Simulation summary

compound, system, theory, remark, "removal energy at the easiest site found, with any ligands taken from the surface [eV]"
"initially bare Al(110), after adsorbing 13.3 Br per nm²", "removal of one surface atom as AlBr3(g), 0.90 nm² cell", r2SCAN+rVV10, "not checked against measurements; a rebuilt layer, which a real surface needn't reach; an upper bound", 1.18
OH-terminated MgO(111) (initial bridging hydroxyl density 13.1 nm⁻²) with HF adsorbed at a coverage of 6.6 nm⁻², "removal of one surface atom as H2O(g), lateral cell area of 0.92 nm²", rev-vdW-DF2//r2SCAN+rVV10, "not checked against measurements; a rebuilt layer, which a real surface needn't reach; an upper bound", 0.72
initially clean Si(100)-p(2×2) with buckled dimers after adsorption of 5.1 HCl molecules per nm², "removal of one surface atom as SiCl2(g), lateral cell area of 1.18 nm²", RPBE//r2SCAN+rVV10, "not checked against measurements; a rebuilt layer, which a real surface needn't reach; an upper bound", 2.09
initially clean cubic TaN(100) after adsorption of 1.3 Cl atoms per nm², "removal of one surface atom as TaCl(g), lateral cell area of 0.77 nm²", r2SCAN+rVV10, not checked against measurements; an upper bound; the starting surface has a lower form, 8.76
"rearranged form of bare C54-TiSi2(001), after adsorbing 5.1 H per nm²", "removal of one surface atom as Ti(g), lateral cell area of 1.57 nm²", rev-vdW-DF2//r2SCAN+rVV10, not checked against measurements; an upper bound, 6.89
"hydroxylated monoclinic ZrO2(-111), with 4.5 bridging OH per nm², after replacing 4.5 OH per nm² by Cl", "removal of one surface atom as ZrCl4(g), 1.33 nm² cell", r2SCAN+rVV10, not checked against measurements; an upper bound, 8.78
"4H-SiC(0001), with one H on each top Si atom, after adsorbing 2.0 O per nm²", "removal of one surface atom as SiO(g), 0.98 nm² cell", RPBE//r2SCAN+rVV10, "not checked against measurements; a rebuilt layer, which a real surface needn't reach; an upper bound; on the hexagonally stacked one of this polytype's two terraces", 5.78
"TiN(111), with a full layer of O in the places of the next N, after adsorbing 3.2 F per nm²", "removal of one surface atom as TiF(g), lateral cell area of 0.93 nm²", RPBE//r2SCAN+rVV10, "not checked against measurements; a rebuilt layer, which a real surface needn't reach; an upper bound", 7.20
"rearranged form of amorphous HfO2 with F, after replacing 5.0 O per nm² by 2 F each", "removal of one surface atom as HfF4(g), 1.20 nm² cell", rev-vdW-DF2//r2SCAN+rVV10, "not checked against measurements; a rebuilt layer, which a real surface needn't reach; an upper bound; one patch of a glass that a learned potential made", 2.64
"bare buckled-dimer Ge(100), p(2×2) cell, following hydrogen adsorption to 4.7 × 10¹⁴ cm⁻²", "removal of one surface atom as GeH2(g), lateral cell area of 1.28 nm²", rev-vdW-DF2//r2SCAN+rVV10, not checked against measurements; an upper bound, 4.11
"initially bare diamond(100), with symmetric dimers (2×1), after adsorbing 4.0 H per nm²", "removal of one surface atom as CH4(g), 1.01 nm² cell", rev-vdW-DF2//r2SCAN+rVV10, not checked against measurements; an upper bound; its electronic state is in doubt; r2SCAN+rVV10's magnetism here may be an artefact, 9.48
"initially bare Si0.5Ge0.5(100), with buckled dimers (p(2×2)), after adsorbing 4.9 HF per nm²", "removal of one surface atom as GeF4(g), lateral cell area of 1.23 nm²", HSE06//r2SCAN+rVV10, "not checked against measurements; a rebuilt layer, which a real surface needn't reach; an upper bound; one random arrangement of the alloy", 9.85
MoS2 monolayer with an O adatom density of 0.7 nm⁻², "removal of one surface atom as SO(g), lateral cell area of 1.40 nm²", r2SCAN+rVV10, not checked against measurements; an upper bound, 3.70
"initially bare wurtzite ZnO(10-10), after replacing 3.0 O per nm² by 2 Br each", "removal of one surface atom as ZnBr2(g), 1.34 nm² cell", r2SCAN+rVV10, "not checked against measurements; a rebuilt layer, which a real surface needn't reach; an upper bound", 3.05
"α-cristobalite SiO2(101) with an initial single-silanol density of 4.9 nm⁻², following HCl adsorption at 4.9 nm⁻²", "removal of one surface atom as H2O(g), lateral cell area of 1.63 nm²", r2SCAN+rVV10, not checked against measurements; an upper bound, 0.97
initially bare AlN(10-10) surface at HBr coverage of 3.2 nm⁻², "removal of one surface atom as NH3(g), lateral cell area of 0.93 nm²", RPBE//r2SCAN+rVV10, not checked against measurements; an upper bound, 4.77